- Hf₀.₅Zr₀.₅O₂:La,Gd (antipolar Pbca, La = 6.25% of cations, Gd = 6.25% of cations, compensating V_O = 3.12% of O sites), no applied stress, one SQS realization with cell contents Hf₁₄Zr₁₄La₂Gd₂O₆₂: r2SCAN+rVV10 (remark: not checked against measurements; 4f levels left out) computed band gap (counting any defect levels) 4.1 eV
- ordered Ga₀.₅Al₀.₅Sb in P-4m2, B_Sb defect, ordered alloy: r2SCAN+rVV10 Bader charge of the B atom (defect charge -2) -1.74 e
- additional palladium atom in the amorphous Ta₅₀N₃₂O₁₈ matrix, geometry-optimized from the largest cavities, site average: DFT-r2SCAN (remark: a learned potential made the glass) Bader charge of Pd (at rest) -0.50 e, Bader volume of Pd (at rest) 18.6 Å³, magnetic moment of Pd (at rest) 0 μB, distance from Pd to its nearest atom (at rest) 2.24 Å
- rhodium silicide in Pnma, helium trapped by the rhodium vacancy, 6 Si and 4 Rh around He, counting the energy to form the vacancy, He dissolved from its own gas, removed Rh placed in a pure Rh reservoir: PBEsol on rescaled r2SCAN geometries (remark: not checked against measurements) solution energy (without zero-point energy) 4.31 eV, solution energy (with zero-point energy from r2SCAN) 4.41 eV